- amorphous Si3N4 bearing NH2 and NH, reconstructed and then loaded with 6.9 HF per square nanometre, recoil ejection of SiF2 from the surface, one trajectory at 0 K in a 1.16 nm² cell, SiF2 recoiling as a unit along the outward normal with 14.59 eV, with 2 Si-N bonds to the surface and Si 3.41 Å under the highest atom, departing fragment: kicked atoms with clinging ligands, less any broken away: r²SCAN molecular dynamics (remark: a learned potential made the glass) force pulling the departing fragment back (at 158.86 fs) 0.47 eV/Å, force pulling the departing fragment back (at 209.94 fs) -0.33 eV/Å
- HCl-modified a-HfO2 (2.5 HCl per nm² added to the bare surface), recoil ejection of Hf from the surface, kick along the outward normal to the Hf atom, which has 5 Hf-O and 2 Hf-Cl bonds to the surface and lies 1.56 Å below the highest atom, 1.19 nm² cell at 0 K, one trajectory after a recoil of 19.06 eV, the departing fragment being the kicked atoms with any ligands that hung on them, less any that have broken away: r²SCAN molecular dynamics (remark: may be off, as the trajectory didn't conserve energy well; a learned potential made the glass) force pulling the departing fragment back (at 131.8 fs) 1.33 eV/Å, force pulling the departing fragment back (at 185.8 fs) -0.91 eV/Å, force pulling the departing fragment back (at 230.8 fs) -1.75 eV/Å, force pulling the departing fragment back (at 263.33 fs) 0.19 eV/Å, force pulling the departing fragment back (at 305.67 fs) 1.10 eV/Å
- m-ZrO2(-111) surface, modified from bare by replacing O with 2 Cl (3.0 nm⁻²), recoil ejection of ZrCl from the surface, E_kick = 21.91 eV away from the surface along its normal, on ZrCl as a whole incl. bridging ligands, single run, 4 Zr-O, 1 Zr-Cl and 1 Cl-Zr anchoring bonds, Zr 2.35 Å below the topmost atom, 1.33 nm² cell, 0 K, fragment tracked as kicked atoms with attached ligands, dissociated ones removed: r²SCAN molecular dynamics force pulling the departing fragment back (at 89.89 fs) 4.07 eV/Å, force pulling the departing fragment back (at 112.39 fs) -2.58 eV/Å, force pulling the departing fragment back (at 136.26 fs) 6.15 eV/Å, force pulling the departing fragment back (at 173.95 fs) 5.36 eV/Å, force pulling the departing fragment back (at 224.61 fs) 1.39 eV/Å, force pulling the departing fragment back (at 302.43 fs) -0.83 eV/Å
- initially clean Cu(111) surface with H at a coverage of 6.1 × 10¹⁴ cm⁻², recoil ejection of CuH from the surface, recoil of 5.365 eV along the outward normal given to the entire CuH group with the ligands it shares with neighbours, 9 Cu–Cu, 1 Cu–H and 2 H–Cu bonds to the surface, Cu 0.94 Å beneath the top atom, cell area 0.66 nm², 0 K, one trajectory, leaving fragment counted as the kicked atoms and ligands that stayed on, excluding any that detached: r²SCAN molecular dynamics force pulling the departing fragment back (at 13.99 fs) 0.70 eV/Å, force pulling the departing fragment back (at 27.11 fs) 0.59 eV/Å, force pulling the departing fragment back (at 40.22 fs) 1.86 eV/Å, force pulling the departing fragment back (at 55.62 fs) 2.14 eV/Å, force pulling the departing fragment back (at 75.42 fs) 1.95 eV/Å, force pulling the departing fragment back (at 99.62 fs) 1.58 eV/Å